Simulation summary

compound & case & theory & remark & result \\
\hline
an isolated pair of neutral As and Cd atoms & lowest electronic state found, relative to the separate atoms & scalar-relativistic MP2 & not checked against measurements & E_int at R = 0.8 Å 467.0 eV; E_int at R = 0.9 Å 289.8 eV; E_int at R = 1 Å 178.7 eV; E_int at R = 1.1 Å 111.2 eV; E_int at R = 1.2 Å 70.17 eV; E_int at R = 1.3 Å 44.93 eV \\
gaseous SnCl2I2 & name: dichlorodiiodotin & r²SCAN-D4//ωB97X-D3(BJ) & not checked against measurements & vertical IE 9.57 eV; adiabatic ionisation energy 9.49 eV; adiabatic electron affinity 2.88 eV \\